Computed values

Q: What does DFT-LDA give for Mg-doped wurtzite ZnO with Mg on 8.33% of cation sites (stress-free, Zn₄₄Mg₄O₄₈ SQS supercell, one configuration) (remark: not checked against measurements)?
A: The ε11^S (static, ⊥ c) is 8.81 and the clamped static relative permittivity along the c axis is 9.60.